Simulation summary

ωB97M-V/SMD//B3LYP-D4 with no outer waters gives the [Ni(H2O)6]2+ cation in aqueous media (octahedral, spin multiplicity 3) a lowest Wiberg bond order from Ni to water of 0.16 and a highest Wiberg bond order from Ni to water of 0.17.